A (010) slab of Ir₂YB₂ (Fddd, No. 70) (6.9 Å thick layer) was studied in DFT-HSE06, where its calculated band-gap energy equals 0.00 eV.
strontium lutetium oxide (Cmcm, No. 63) was studied in DFT-r2SCAN, where its length of lattice vector a equals 3.295 Å, its unit-cell edge length b equals 10.90 Å and its c lattice constant equals 10.97 Å.
BaSb₂P (C2/m, No. 12) was studied in SOGGA11 (remark: doubtful: it relaxed to a cell whose proportions differ from the given one's by over 8%), where its heat of formation equals -0.50 eV per atom.
Within DFT-PBEsol, a (10-11)-oriented film of Ru₅Cr₈ (approximately 8 Å thick, with Mo on the outermost Cr sites) is found to have a N(E) within ~0.2 eV of EF of 1.182 states/eV per atom.
Within DFT (LDA), a freestanding sheet of PtZrHfSe₆ (Cm, No. 8) (thickness 1 layer) is found to have an EA of 5.01 eV.
A (100) slab of NiPdPtFe (I-4m2, No. 119) (7.6 Å thick layer) was studied in DFT-HSE06, where its N(E) within ~0.2 eV of EF equals 0.333 states/eV per atom, its DOS spin polarization near EF equals -40.57 % and its largest single-site spin moment (m_max) equals 3.664 Bohr magnetons.
Within PET-OMAD-S (machine-learned potential), an In substitutional on Sn (InSn) in SnNbTi₂ (Fm-3m, No. 225) (1-in-8 replacement) is found to have a substitution energy of 0.62 eV.
A freestanding sheet of silicon monotelluride (C2, No. 5) (thickness 1 layer) was studied in r²SCAN+D3(BJ), where its cleaving energy equals 0.25 J/m2.
Within mBEEF, a (010) film of Ca2Pt2Cd (about 9 Å thick, with Au for the outermost Pt) (remark: doubtful) is found to have a N(E) within ~0.2 eV of EF of 0.448 states/eV per atom.
tricalcium aluminate (I4/mmm, No. 139) was studied in SevenNet-0+D3(BJ) (machine-learned potential), where its compression modulus equals 130 GPa.
Within DFT-HSE06, Lu substituting for W in WAlO4 (Cmmm) (12.5% Lu) is found to have a N(E) within ~0.4 eV of EF of 0.033 states/eV per atom.
A Ga substitutional on Mg (GaMg) in CuMgP (P6₃/mmc, No. 194) (Ga doping level: 12.5%) was studied in DFT-HSE06, where its N(E) within ~0.4 eV of EF equals 0.144 states/eV per atom.
Within DFT-PBEsol, a neutral Ge vacancy (site 1 of 3) in La2Pt3InGe4 (P-4m2) (30-atom cell) is found to have a N(E) within ~0.4 eV of EF of 0.385 states/eV per atom.
NiAgCu2 (R3m) was studied in MACE-MPA-0 (machine-learned potential), where its heat of formation equals 0.13 eV per atom.
Within DFT-PBEsol, Pd₈Mo (I4/mmm, No. 139) is found to have an average volume per atom of 14.5 Å^3/atom.
A sheet of MgBi2Te4 was studied in SG4, where its EA equals 3.94 eV.
Pt₂Ta₂HfS₁₀ (P-1, No. 2) was studied in r²SCAN+D3(BJ), where its N(E) within ~0.4 eV of EF equals 0.285 states/eV per atom.
Within DFT-HSE06, Pb₃Zn₂Pt₆Sb (Pm, No. 6) is found to have a N(E) within ~0.4 eV of EF of 0.300 states/eV per atom and an alloy formation enthalpy from the Cmcm parent compounds Pt₃ZnSb₂ and Pt₃ZnPb₂ of -5.329 meV atom⁻¹.
Within N12, a (110) slab of SnCoRuMn (F-43m, No. 216) (4.3 Å thick layer) is found to have a work function Φ of 4.17 eV.
A neutral Te-on-Mo antisite (site 1 of 3) in TaMo3Se6Te2 (Cm) (24-atom cell) was studied in r²SCAN+rVV10, where its mean outward displacement of first-shell atoms from the defect site equals 0.238 Å and its max. displacement of host atoms equals 0.345 Å.
The (100) surface of CaRuRhAs2 (I-4m2) (4.1 Å film) was studied in DFT (LDA), where its work function Φ equals 4.79 eV.
A (10-10) slab of AlGeO₃ (P-31m, No. 162) (8.4 Å thick layer) was studied in vdW-DF, where its EA equals 3.67 eV.
Within DFT (LDA), a (010) slab of Ir₂Mo (Cmcm, No. 63) (14.3 Å thick layer) is found to have a N(E) within ~0.2 eV of EF of 1.009 states/eV per atom.
Within DFT (LDA), a neutral C vacancy in MgV4GaC2 (P-6m2) (32-atom cell) is found to have a N(E) within ~0.4 eV of EF of 0.769 states/eV per atom.
Within DFT-HSE06, a (110)-oriented film of NiK₂O₂ (approximately 11 Å thick, with Co on the outermost Ni sites) (remark: doubtful: differences from other cells or methods may come from unequal k-meshes, smearings or other settings) is found to have a largest single-site spin moment (m_max) of 2.427 Bohr magnetons.
Within r²SCAN-L, a N substitutional on B (NB) in NiCr₂B₂ (P4/mbm, No. 127) (1-in-16 replacement) is found to have a N(E) within ~0.4 eV of EF of 0.775 states/eV per atom.
An As substitutional on Si (AsSi) in ZnAg₂SiO₄ (Pc, No. 7) (1-in-4 replacement) was studied in DFT-HSE06, where its calculated widest band gap in the vicinity of the Fermi level equals 1.851 eV and its calculated energy separation between the highest filled and lowest empty states equals 0.000 eV.
Pb₇Na₂Cs₆Sb (P1, No. 1) (dopants on nearby sites) was studied in PET-OMAD-S (machine-learned potential), where its pair interaction energy E_int (negative values indicate attraction) equals 0.031 eV.
A neutral vacant O site (VO) in magnesium orthosilicate (I-42d, No. 122) (pure-element reservoirs, 56-atom supercell) was studied in DFT (LDA) (remark: doubtful: it includes the strain energy of another functional's geometry), where its formation energy E_f equals 6.62 eV.
Within PET-OMat-S (machine-learned potential), a Ta substitutional on Sc (TaSc) (site 2 of 3) in Zn₄Sc₃La (P4/mmm, No. 123) (1-in-12 replacement) is found to have a substitution energy of 1.91 eV.
A freestanding sheet of niobium disulfide was studied in DFT-PBEsol, where its length of lattice vector a equals 3.324 Å and its thickness d from the bottommost to the topmost atom equals 3.081 Å.
Within HSE06+D3(BJ), an I substitutional on Se (ISe) (site 2 of 5) in Hf₅S₃Se₅Te₂ (P3m1, No. 156) (1-in-15 replacement) is found to have a substitution energy of 0.51 eV.